Simulation summary

At the transition-state theory on r2SCAN+rVV10 (no better than guessing on published processes) level, the initial uptake of (1-ethyl-1,4-cyclohexadiene)(ethylbenzene)ruthenium after the inhibitor (dimethylamino)trimethylsilane (100 Pa; a layer with a one-molecule gap in each cell wherever it stays) on bare Ru(0001) vs. a-SiO2 (4.1 OH/nm²) (precursor at 10 Pa) (remark: this method missed its lab check on sticking probabilities; first steps on ideal surfaces, not a film's selectivity; one patch of a glass that a learned potential made; the limits are for a further step that takes 1 s or no time; the reference surface relaxed to a lower form; the slab has a lower form; this approach missed its lab check on selectivity; uptake on Ru(0001) may be too high; uptake on SiO2 is rough) shows a lower limit of log10 of the uptake rate on Ru(0001) over that on SiO2 (150 °C) of 9.7, a lower limit of log10 of the uptake rate on Ru(0001) over that on SiO2 (250 °C) of 9.0, a upper limit of log10 of the uptake rate on Ru(0001) over that on SiO2 (150 °C) of 19.6 and a upper limit of log10 of the uptake rate on Ru(0001) over that on SiO2 (250 °C) of 19.8.
At the r²SCAN level, an O atom (neighbours Ga at 1.88 Å (which has 3 O), Zn at 2.07 Å (4 O), In at 2.34 Å (6 O), In at 2.39 Å (5 O); 2.88 Å from the defect) at an O vacancy holding one H (charge +1; as H on metal; the missing O was bonded to 1 In and 2 Ga; nearest metals Ga at 1.8 Å, Ga at 2.0 Å, In at 2.5 Å, In at 3.2 Å and Zn at 3.2 Å) in amorphous InGaZnO4 (cooled at 270 K/ps) (remark: such values missed their lab check; a learned potential made the glass; includes a lasting rearrangement of the glass) shows a quadrupole coupling C_Q of ¹⁷O of -3.45 MHz and a field-gradient asymmetry η of 0.31.
At the optB88-vdW//rev-vdW-DF2 level, H2O(ads) → OH(ads) + H(ads) on Al-terminated RuAl(100) (remark: not checked against measurements) shows a reaction energy (each species adsorbed separately) of -1.12 eV.
According to harmonic transition-state theory on rev-vdW-DF2, the reaction Mo(N(CH3)2)(NH)* + H* → Mo(NH)* + HN(CH3)2* on Mo/N-terminated β-Mo2N(001) (remark: this method missed its lab check on barriers; the saddle is only one stage's, and another may be higher; a much lower path may exist; DFT didn't follow the whole path) has a log10 of the forward rate constant in s⁻¹ (200 °C, per site at unit coverages) of -9.3, a log10 of the forward rate constant in s⁻¹ (300 °C, per site at unit coverages) of -5.4 and a log10 of the forward rate constant in s⁻¹ (400 °C, per site at unit coverages) of -2.6.
According to r2SCAN+rVV10, 6-atom Bi nanocluster on ML h-BN (lowest form found, unreacted with the surface) (remark: this method missed its lab check; the program warned about an electronic state) has an energy to detach one atom as an isolated adatom of 2.33 eV.
According to GGA-PBEsol, P_O in alpha-aluminium oxide (charge -1) has a distance from P to Al (the 2 nearest Al) of 2.09 Å, a stretching force constant between P and Al (the 2 nearest Al) of 19.5 eV/Å², a distance from P to Al (the 3rd to 4th nearest Al) of 2.17 Å and a stretching force constant between P and Al (the 3rd to 4th nearest Al) of 13.8 eV/Å².
According to HISS, nitrogen incorporated in place of oxygen in an amorphous oxide of In, Ga and Zn in the atomic ratio 3:2:1 (at an O site originally bonded to Zn at 2.01 Å, In at 2.04 Å, In at 2.10 Å, Fermi level at the conduction band minimum, against ½N2 and ½O2) (remark: a learned potential made the glass; not checked against measurements, and a related check on crystals missed; a single hole may be bound too weakly; one site in one model) has a formation energy (charge 0) of 4.63 eV.
According to PBEsol ΔSCF on r2SCAN+rVV10 geometries, a surface Ir atom (bonded to 9 Ir, and to C of the adsorbate; 1.1 Å below the adsorbate-free surface's top heavy atom; one of 2 alike) beside intact adsorbed MgCp2 on Ir(111) with a quarter monolayer of O adsorbed at fcc hollows in a (2×2) pattern (coverage 0.98 per nm²) (remark: its lab check passed, but had no case like this; partly dissociated, with a bond stretched by over 18%) has a core-level Ir 4f7/2 binding energy (from the Fermi level, calibrated to one measured line) of 60.39 eV and a core-level Ir 4f7/2 binding-energy shift (relative to the substrate's own line) of -0.41 eV.
According to r2SCAN+rVV10, the reaction BuNH2 → C4H11N* (in which the surface's N-Si bond parts; BuNH2 = butylamine) on amorphous Si3N4 with 4.3 NH2 and 4.3 NH per 100 Å² of surface (1.16 nm² cell) (remark: one patch of a glass that a learned potential made; the slab has a lower form) has a N-Si distance at the transition state (a bond that the reaction forms) of 2.24 Å, a N-Si distance at the transition state (a bond that the reaction breaks) of 2.35 Å, a lower bound on the transition state's imaginary frequency of 167 cm-1 and a zero-point correction to the transition-state energy (relative to the separated reactants) of 0.07 eV.
At the PBE0-D3(BJ)//ωB97X-D3(BJ) level, the gas-phase protolysis Si(CH3)3(N(CH3)2) + HI → SiI(CH3)2(N(CH3)2) + CH4 shows a reaction enthalpy at 298 K of -112.5 kJ/mol.
At the transition-state theory on HSE06-D3(BJ)//r2SCAN+rVV10 level, H2 adsorbed on amorphous Ta2O5 (4.7 OH per nm²) with Ru(tmm)(CO)3 chemisorbed as O-Ru(CO)3(tmm·H)* via H transfer from O-H* to the tmm ligand (1.27 nm² cell, gas at 10 Pa) (remark: not checked against measurements; one patch of a glass that a learned potential made; the slab has a lower form) shows a log10 of the equilibrium fractional coverage by the intact molecule, ignoring reactions (250 °C) of -5.1.
At the r2SCAN+rVV10 level, polar orthorhombic (Pca21) ZrO2 with La on 6.25% of the cation sites and W on 3.12% of the cation sites (stress-free, one quasi-random Zr29La2WO64 cell) shows an effective coordination number of O of 3.3 and a mean bond length of O of 2.140 Å.
At the harmonic transition-state theory on rev-vdW-DF2 level, the reaction CH3CH(CH3)OH* → CH3CH(CH3)O* + H* on Si-terminated C49-TiSi2(021) (axes a < c < b) (remark: this method missed its lab check on barriers) shows a log10 of the forward rate constant in s⁻¹ (200 °C) of 10.0, a log10 of the forward rate constant in s⁻¹ (300 °C) of 10.4, a log10 of the forward rate constant in s⁻¹ (400 °C) of 10.7, a log10 of the backward rate constant in s⁻¹ (300 °C, per site at unit coverages) of -2.4 and a log10 of the reaction probability per collision from the gas (300 °C) of -0.9.
At the HSE06 on r2SCAN geometries level, an In atom (bonded to 5 O; 2.70 Å from the defect) at interstitial H (charge -1; as a hydroxyl; nearest metals In at 2.7 Å, In at 2.7 Å, In at 2.7 Å, In at 2.8 Å and In at 2.9 Å) in amorphous In-Ga oxide (In:Ga = 3:1) (remark: such values missed their lab check, which had only other elements; a learned potential made the glass; it may ionize in a larger cell; metals trap two of the electrons, and in HSE06 such forms are almost never as stable as charge +1) shows a quadrupole coupling C_Q of ¹¹⁵In of -348 MHz.
According to PBEsol ΔSCF on r2SCAN+rVV10 geometries, a C atom (bonded to H and 2 N, and to W of the surface) of intact adsorbed imidazole on bare W(110) (coverage 0.88 per nm²) (remark: not checked against measurements) has a core-level C 1s binding-energy shift (relative to C bonded to H and 2 N in gaseous imidazole, after adding the adsorbate-free surface's work function) of -1.66 eV.
At the HSE06 ΔSCF on r2SCAN geometries level, the (Au_Si–Sn_Si) defect complex in Si (silicon) (charge -1, atom: Au with 3 Si at 2.36 Å and 1 Sn at 2.64 Å, part of the defect) (remark: such values missed their lab check, which had only other elements; the reference defect: the ground state's spin is unsure; one k-point can split like atoms by about 0.3 eV; the frozen core may make Au's shifts too large) shows a core-level Au 4f binding-energy shift (relative to Au on Si's site at charge -1) of -0.20 eV.